Calculated properties

r2SCAN+rVV10//rev-vdW-DF2 run on elementary step SiH3Cl(ads) → SiH3(ads) + Cl(ads) on CO-precovered (5.7 nm⁻²) δ-Ni2Si(100) with Ni termination, indexed in the b < a < c setting, surface cell area 1.05 nm² (remark: the same calculation in rev-vdW-DF2 missed its lab check on clean surfaces' barriers; the barrier may be too high, as the path starts above the reactants' lowest state; the layer rearranges into a higher form than its reference, and a lower one may exist; no saddle was found on the path) finished: maximum energy along the proposed reaction path, relative to the gas-phase reactant = -0.72 eV, ΔE_max of the proposed path (covered − clean surface, gas-phase reference) = 0.78 eV
rev-vdW-DF2 run on transfer of one hydrogen atom from HCOOH* to the surface, leaving COOH*, on Ru(10-15) initially covered with 1.8 Cp rings/nm², surface cell area 1.69 nm² (remark: this method missed its lab check on clean surfaces' barriers; any barrier to entering the layer is left out; no saddle, as the path falls straight to the products) finished: maximum energy along the proposed reaction path, relative to the gas-phase reactant = -1.16 eV
RPBE//rev-vdW-DF2 run on the reaction MoO2Br2* → MoOBr2* + O* on Mo(321) precovered with 12.6 NH per nm², 1.11 nm² cell (remark: the barrier may be far too high, as the top wasn't joined to the reactant; no saddle, as the path falls straight to the products) finished: maximum energy along the proposed reaction path, relative to the gas-phase reactant = -1.44 eV
r2SCAN+rVV10//rev-vdW-DF2 run on step AlI3* → AlI2* + I* on I-precovered RhAl(110) (Al/Rh termination, 4.9 I nm⁻²), surface cell area 1.01 nm² (remark: the same calculation in rev-vdW-DF2 missed its lab check on clean surfaces' barriers; the barrier may be too high, as the path starts above the reactants' lowest state; any barrier to entering the layer is left out; no saddle, and the path may rise further) finished: maximum energy along the proposed reaction path, relative to the gas-phase reactant = -0.32 eV
r2SCAN+rVV10//rev-vdW-DF2 run on the reaction SiH3N(CH3)2* → N(CH3)2* + SiH3* on Si-terminated NbSi2(10-12) precovered with 3.9 N(CH3)2 per nm², 1.53 nm² cell (remark: the same calculation in rev-vdW-DF2 missed its lab check on clean surfaces' barriers; the layer rearranges into a higher form than its reference, and a lower one may exist; the barrier may be far too high, as the top wasn't joined to the reactant; a lower path, on which other bonds change too, may exist; no saddle, as the path falls straight to the products) finished: maximum energy along the proposed reaction path, relative to the gas-phase reactant = 0.50 eV
RPBE//rev-vdW-DF2 run on the reaction AlH3(N(CH3)3)* → AlH3* + N(CH3)3* on Al-terminated θ-CuAl2(001) precovered with 2.2 hfac per nm², 1.83 nm² cell, hfac: hexafluoroacetylacetonate (remark: the layer has a lower arrangement that the search missed; the surface itself rearranges; counts from the reactant's rearranged layer; the search may have missed a lower arrangement of the layer; no saddle, and the path may rise further) finished: maximum energy along the proposed reaction path, relative to the gas-phase reactant = -0.11 eV
r2SCAN+rVV10//rev-vdW-DF2 run on dissociation of adsorbed SiH2F2 into adsorbed SiHF2 and H on Ir(100) (remark: the same calculation in rev-vdW-DF2 missed its lab check; it probably has a faster way to split; no saddle, as the path falls straight to the products; a reactant or product has no intact minimum) finished: maximum energy along the proposed reaction path, relative to the gas-phase reactant = -0.33 eV
RPBE//rev-vdW-DF2 run on reaction Ni(CO)4* → Ni(CO)3* + CO* on Al/Ni-terminated NiAl(110) precovered with 2.1 CH3CH(CH2)CH3 per nm², surface cell area 0.94 nm² (remark: no saddle, as the path falls straight to the products; the top lies below the separated reactants or products) finished: maximum energy along the proposed reaction path, relative to the gas-phase reactant = 0.36 eV